(10-10) TiPdAl surface in No. 194, 7.7 Å thick by HSE06 → computed band gap 0.00 eV
InTe in Fm-3m, Gd substituting for In, 1 in 16 by r2SCAN (remark: doubtful) → substitution energy -2.40 eV
YPdBC, (100) surface slab, thickness: approx. 9 Å, indexing: ordered cell, substitution: Cu for outermost Pd by OFR2 → work function 3.39 eV
MnGaGe in No. 129 by r2SCAN → elastic constant C13 27.58 GPa, elastic constant C33 191.9 GPa, elastic constant C44 61.68 GPa, largest spin moment on one atom 3.308 μB, Poisson's ratio (Hill average) 0.113, longitudinal speed of sound in a polycrystal 4.128 km/s [measured: ordered moment 1.66 μB (Cu2Sb type, for Mn, M(I) site)]
rhombohedral lanthanum iron oxide, Ca_La center, Ca doping level: 12.5% by HSE06 → density of states within about 0.4 eV of the Fermi level 0.083 states/eV per atom, spin polarisation near the Fermi level 100 %, net spin moment of the cell 39 μB, largest spin moment on one atom 4.126 μB
Co2PtPdSi2 in No. 99 by OFR2 (remark: doubtful: it includes the strain energy of another functional's geometry) → formation energy -0.52 eV per atom
Heusler VNi2Ga, Mo_V center, on 1 of 8 sublattice sites by PBEsol → substitution energy 0.85 eV
HfZr2Rh3, (001) surface slab, thickness: approx. 15 Å, indexing: ordered cell, substitution: Ni for outermost Rh by HSE06 → work function 3.51 eV